DFT results

TiWO5 (Pmc21); PBEsol; volume: 15.9 Å³ per atom
Na3LaAs2 (P-3m1); PBEsol; volume: 23.6 Å³ per atom
Co7Ni2Cu (P3m1), -1.2% uniaxial strain along [0001]; CHGNet 0.3.0 (machine-learned potential); volume: 10.8 Å³ per atom
Ag7Pb3 (C2/m), at 10 GPa; SevenNet-l3i5 (machine-learned potential); volume: 19.1 Å³ per atom